formula	system	theory	mean length of the Fe–O bonds to the ligand's phosphoryl donors [Å]	⟨r(Fe–OH2)⟩ [Å]	number of hydrogen bonds accepted from the solute by outer-shell water molecules	no. of H-bonds accepted from outer H₂O
aqueous [Fe(C2H6O7P2)(H2O)5]⁺	octahedral, sextet, ligand bound by 1 phosphoryl O, protonated at alcohol O and phosphoryl O ×2; ligand, in any protonation state: 1-hydroxyethane-1,1-diphosphonate	B3LYP-D4/C-PCM with 12 explicit outer waters	1.887	2.070	9	6